Sc4Pt7Si2 (Pbam) by DFT-r2SCAN → density 12.61 g/cm³, energy above competing phases -11 meV/atom, cohesive energy 6.28 eV/atom, states at Fermi level 0.38 per eV per atom
wadeite-type HfK2Si3O9 by DFT-PBEsol → density 3.81 g/cm³, energy above competing phases -10 meV/atom
MnTe2 (Pnnm) by DFT-r2SCAN → density 6.00 g/cm³, energy above competing phases 26 meV/atom, states at Fermi level 0.16 per eV per atom; vs expt.: MnTe2 (Pa-3): density 6.15 g/cm³ (from lattice constant)
Al2IrLi (Fm-3m) by DFT-r2SCAN → density 7.78 g/cm³, energy above competing phases -30 meV/atom, cohesive energy 4.75 eV/atom, states at Fermi level 0.37 per eV per atom
Ga7Pd16Y6 (Fm-3m) by DFT-r2SCAN → density 9.00 g/cm³, energy above competing phases 4 meV/atom, cohesive energy 4.68 eV/atom, states at Fermi level 0.58 per eV per atom
scandium monoselenide (P6_3/mmc) by DFT-r2SCAN → density 4.98 g/cm³, energy above competing phases 26 meV/atom, cohesive energy 5.09 eV/atom, states at Fermi level 0.58 per eV per atom
Ga3IrCa2 (P6_3/mmc) by DFT-r2SCAN → density 7.08 g/cm³, energy above competing phases -22 meV/atom, cohesive energy 3.99 eV/atom, states at Fermi level 0.38 per eV per atom
Ba2Al(PO4)2(OH) (P21/m) by DFT-r2SCAN → density 4.58 g/cm³, energy above competing phases -16 meV/atom, cohesive energy 5.71 eV/atom
W17FeS36 (Amm2) by r²SCAN+rVV10 → density 7.37 g/cm³, energy above competing phases 42 meV/atom, cohesive energy 5.64 eV/atom, states at Fermi level 0.07 per eV per atom
OsTeSe (P213) by DFT-r2SCAN → density 10.99 g/cm³, energy above competing phases 25 meV/atom, cohesive energy 4.47 eV/atom
Cs2Y10Ta2O21 (P21/m) by r²SCAN+rVV10 → density 6.00 g/cm³, energy above competing phases 74 meV/atom, cohesive energy 7.03 eV/atom
LiSc6RuI12 (R-3) by r²SCAN+rVV10 → density 4.88 g/cm³, energy above competing phases 5 meV/atom, cohesive energy 3.84 eV/atom
Zn7Sn(SH)8Cl8 (P1) by DFT-r2SCAN → density 2.77 g/cm³, energy above competing phases 20 meV/atom, cohesive energy 2.86 eV/atom
InBiO2F2 (Pbcm) by r²SCAN+rVV10 → density 8.05 g/cm³, cohesive energy 4.28 eV/atom
Lu2YC (P63mc) by r²SCAN+D4 → density 7.97 g/cm³, energy above competing phases 17 meV/atom, states at Fermi level 0.71 per eV per atom
Ti3V2Si3 (P63/mcm) by DFT-r2SCAN → density 4.79 g/cm³, energy above competing phases -33 meV/atom, states at Fermi level 0.44 per eV per atom
La7O16 (Cm) by DFT-r2SCAN → density 5.72 g/cm³, energy above competing phases 58 meV/atom, cohesive energy 5.98 eV/atom
Hf2Te11 (C2/m) by r²SCAN+D4 → density 6.68 g/cm³, energy above competing phases 2 meV/atom, states at Fermi level 0.02 per eV per atom
silicon mononitride (Pbca) by DFT-r2SCAN → density 2.96 g/cm³, energy above competing phases 155 meV/atom, cohesive energy 5.70 eV/atom; vs expt.: SiN (phase not stated): density 3.17 g/cm³ (silicocyanogen, (Si2N2)x)
2H-germanium carbide by r²SCAN+rVV10 → density 5.94 g/cm³, energy above competing phases 341 meV/atom, cohesive energy 5.54 eV/atom
Sn2TlMg2As5 (C222_1) by r²SCAN+rVV10 → density 5.18 g/cm³, energy above competing phases 56 meV/atom, cohesive energy 3.09 eV/atom
PbIn16Se7S16 (Cmm2) by HSEsol → density 4.31 g/cm³
V4SiSb2 (I4/mcm) by DFT-PBEsol → density 7.19 g/cm³, energy above competing phases 19 meV/atom, states at Fermi level 0.96 per eV per atom
nitrate of potash (Pmmn) by r²SCAN+rVV10 → density 2.57 g/cm³, energy above competing phases 5 meV/atom, cohesive energy 3.96 eV/atom; vs expt.: KNO3 (Pnma): cohesive energy 1804.1 kJ/mol (enthalpy of atomisation at 298.15 K); KNO3 (α, Pnma): density 2.11 g/cm³ (289 K)
yttrium thiophosphate (I4_1/acd) by r²SCAN+rVV10 → density 3.05 g/cm³, energy above competing phases -101 meV/atom, cohesive energy 4.60 eV/atom
Al6C3N2 (R-3m) by DFT-r2SCAN → density 3.05 g/cm³, energy above competing phases 102 meV/atom, cohesive energy 5.55 eV/atom; vs expt.: density 3.04 g/cm³
copper tantalum telluride (P3m1) by r²SCAN+rVV10 → density 7.74 g/cm³, energy above competing phases 199 meV/atom, cohesive energy 3.94 eV/atom, states at Fermi level 0.48 per eV per atom
Ca3SbN (P6_3/mmc) by DFT-r2SCAN → density 3.67 g/cm³, energy above competing phases 11 meV/atom, cohesive energy 4.00 eV/atom
Al2Zn3As4 (P-42m) by r²SCAN+rVV10 → density 4.84 g/cm³, energy above competing phases 99 meV/atom, cohesive energy 3.04 eV/atom, states at Fermi level 0.06 per eV per atom
Fe5Na4Ge7O24 (P1) by r²SCAN+U → density 4.45 g/cm³, energy above competing phases 25 meV/atom
ScGaO3 (C2/m) by DFT-r2SCAN → density 4.58 g/cm³, energy above competing phases 1 meV/atom, cohesive energy 6.02 eV/atom
wolframite-type indium orthotantalate by DFT-r2SCAN → density 8.23 g/cm³, energy above competing phases -58 meV/atom, cohesive energy 6.25 eV/atom